First-principles data

Ge2Si in P42/ncm; r2SCAN; density 4.25 g/cm³; energy above competing phases 50 meV/atom; cohesive energy 4.09 eV/atom
CaC2-type BaO2; r²SCAN+rVV10; density 5.74 g/cm³; energy above competing phases -218 meV/atom; cohesive energy 4.81 eV/atom [experiment: density 5.43 g/cm³ (tetragonal)]
HfWC2 in R3m; r2SCAN; density 14.25 g/cm³; energy above competing phases 48 meV/atom; cohesive energy 7.97 eV/atom; states at Fermi level 0.09 per eV per atom
La2SnO in P4/nmm; r²SCAN+rVV10; density 6.51 g/cm³; energy above competing phases -10 meV/atom; cohesive energy 5.81 eV/atom; states at Fermi level 0.27 per eV per atom
Sr11Ta3O18 in C2/c; r²SCANh; density 6.04 g/cm³; energy above competing phases 38 meV/atom
Pd5Be4P in P4/mmm; r2SCAN; density 7.86 g/cm³; cohesive energy 4.43 eV/atom; states at Fermi level 0.309 per eV per atom
ReB2-type MnB2; r2SCAN; density 5.53 g/cm³; energy above competing phases 107 meV/atom; cohesive energy 5.44 eV/atom; states at Fermi level 0.23 per eV per atom [experiment: MnB2 (hexagonal, P6/mmm): density 5.34 g/cm³ (theoretical density from lattice)]
Ta3C2As2 in R-3m; r2SCAN; density 11.89 g/cm³; energy above competing phases 165 meV/atom; cohesive energy 6.86 eV/atom; states at Fermi level 0.63 per eV per atom
Li2ZrN2 in P-3m1; r²SCAN+D4; density 4.41 g/cm³; energy above competing phases -117 meV/atom
Sr23CuW7ReO48 in P1; r²SCANh; density 6.12 g/cm³; energy above competing phases 14 meV/atom
Zr3TeO8 in Pc; r2SCAN; density 5.93 g/cm³; cohesive energy 6.52 eV/atom
CsAuTe in R-3; r²SCAN+rVV10; density 6.00 g/cm³; energy above competing phases 127 meV/atom; cohesive energy 3.01 eV/atom
Ta20N19 in R-3m; r2SCAN; density 15.09 g/cm³; energy above competing phases 41 meV/atom; cohesive energy 7.71 eV/atom; states at Fermi level 0.05 per eV per atom
Fe7Rh2Al in P4/mmm; PBEsol; density 8.77 g/cm³; energy above competing phases 44 meV/atom; states at Fermi level 0.86 per eV per atom
SiO2 in I-43m; r2SCAN; density 1.77 g/cm³; energy above competing phases 16 meV/atom; cohesive energy 6.46 eV/atom [experiment: SiO2 (hexagonal quartz-like): density 2.65 g/cm³; SiO2 (phase not stated): cohesive energy 445.8 kcal/mol (crystalline)]
MgAl2SiC3 in P6_3mc; r2SCAN; density 3.07 g/cm³; energy above competing phases 76 meV/atom; cohesive energy 5.35 eV/atom
CrSn2O4(PO4)2 in P-1; r²SCAN+rVV10; density 3.78 g/cm³; energy above competing phases 7 meV/atom; cohesive energy 5.13 eV/atom
TiIr7 in Fm-3m; r2SCAN; density 20.31 g/cm³; energy above competing phases -18 meV/atom; cohesive energy 7.23 eV/atom; states at Fermi level 0.57 per eV per atom
RaBaPt in F-43m; r²SCAN+rVV10; density 8.08 g/cm³; energy above competing phases 30 meV/atom; cohesive energy 3.94 eV/atom; states at Fermi level 0.57 per eV per atom
Ba19Se21 in P-1; r²SCAN+rVV10; density 4.94 g/cm³; energy above competing phases 50 meV/atom; cohesive energy 4.71 eV/atom
In8W7Se22 in P-6; r2SCAN; density 6.40 g/cm³; energy above competing phases 38 meV/atom; cohesive energy 4.13 eV/atom
CaMn2(P2O7)2 in P1; r²SCAN+U; density 3.25 g/cm³; energy above competing phases 27 meV/atom
RhIr3Si2 in P21/m; r2SCAN; density 15.23 g/cm³; cohesive energy 6.59 eV/atom; states at Fermi level 0.521 per eV per atom
PbMg2O4 in P4_122; r2SCAN; density 6.20 g/cm³; energy above competing phases 25 meV/atom; cohesive energy 4.62 eV/atom